[transition-state theory on r2SCAN+rVV10] amorphous SiO2 with 4.1 OH per nm², reaction O-H* + MoO2Br2 → O-MoO2Br* + HBr at a full inhibitor layer of acetic acid (bound by AcOH + OH* → C2H3O2* + H2O; 3.4 per nm²), 1.45 nm² cell, gas at 10 Pa (remark: not checked against measurements; one patch of a glass that a learned potential made; the slab has a lower form; with estimated vibrations): Arrhenius activation energy of the reaction from the adsorbed state (400 °C) = 1.53 eV, log10 of the prefactor of the reaction from the adsorbed state in s⁻¹ (400 °C) = 13.2, log10 of the rate constant of the reaction from the adsorbed state in s⁻¹ (400 °C) = 1.8, log10 of the reverse rate constant in s⁻¹ (400 °C) = 4.9, Arrhenius activation energy of desorption of the gaseous product (400 °C) = 0.25 eV, log10 of the prefactor of desorption of the gaseous product in s⁻¹ (400 °C) = 14.7
[transition-state theory on optB88-vdW//r2SCAN+rVV10] a-Si3N4 slab terminated by NH2 (4.3 nm⁻²) and NH (4.3 nm⁻²), reaction N-H* + Ru(dmpd)2 → N-Ru(dmpd)* + Hdmpd (Ru(dmpd)2 = bis(2,4-dimethylpentadienyl)ruthenium), cell footprint 1.16 nm², gas pressure set to 10 Pa (remark: r2SCAN+rVV10 missed its lab check on sticking probabilities; its edge-sharing tetrahedra may be unusually reactive; one patch of a glass that a learned potential made; the slab has a lower form): Arrhenius activation energy of the reaction from the adsorbed state (250 °C) = 0.98 eV, log10 of the rate constant of the reaction from the adsorbed state in s⁻¹ (250 °C) = 2.3, log10 of the reverse rate constant in s⁻¹ (250 °C) = 8.4, log10 of the reaction probability per collision (250 °C) = -8.1
[transition-state theory on ωB97M-V//r2SCAN+rVV10] amorphous Al2O3 with 7.2 OH/nm², reaction O-H* + MoO2Cl2 → O-MoO2Cl* + HCl at a full inhibitor layer of bis(dimethylamino)dimethylsilane (bound by SiMe2(NMe2)2 + H* → SiC4H12N* + C2H7N; 1.8 per nm²), less one molecule per cell,, cell footprint 1.11 nm², gas pressure set to 10 Pa (remark: not checked against measurements; one patch of a glass that a learned potential made; the slab has a lower form; with estimated vibrations): Arrhenius activation energy of the reaction from the adsorbed state (400 °C) = 0.82 eV, log10 of the rate constant of the reaction from the adsorbed state in s⁻¹ (400 °C) = 7.1, log10 of the reverse rate constant in s⁻¹ (400 °C) = 8.0, Arrhenius activation energy of desorption of the gaseous product (400 °C) = 0.41 eV, log10 of the rate constant of desorption of the gaseous product in s⁻¹ (400 °C) = 12.5, log10 of the reaction probability per collision (400 °C) = -0.5
[transition-state theory on rev-vdW-DF2//r2SCAN+rVV10] bare Ru(0001), reaction Ru(dmpd)2 → C14H21Ru* + H* (by C-H scission; Ru(dmpd)2 = bis(2,4-dimethylpentadienyl)ruthenium) at a full inhibitor layer of butanethiol (bound by BuSH → C4H9S* + ½ H2; 5.7 per nm²), 1.57 nm² cell, gas at 10 Pa (remark: not checked against measurements; a surface atom is drawn up, over an unknown barrier; from a constrained structure, not a true saddle; with estimated vibrations): Arrhenius activation energy of the reaction from the adsorbed state (250 °C) = 6.17 eV, log10 of the rate constant of the reaction from the adsorbed state in s⁻¹ (250 °C) = -47.0, log10 of the reaction probability per collision (250 °C) = -62.4
[transition-state theory on rev-vdW-DF2//r2SCAN+rVV10] pristine W(110), reaction Hf(NEtMe)4 → C12H31HfN4* + H* (by C-H scission; Hf(NEtMe)4 = tetrakis(ethylmethylamido)hafnium) at a full inhibitor layer of acetic acid (bound by AcOH → C2H3O2* + ½ H2; 7.4 per nm²), cell footprint 1.48 nm², gas pressure set to 10 Pa (remark: not checked against measurements; from a constrained structure, not a true saddle; the inhibitors move aside, over an unknown barrier; with estimated vibrations): Arrhenius activation energy of the reaction from the adsorbed state (250 °C) = 3.81 eV, log10 of the rate constant of the reaction from the adsorbed state in s⁻¹ (250 °C) = -27.3, log10 of the reaction probability per collision (250 °C) = -43.3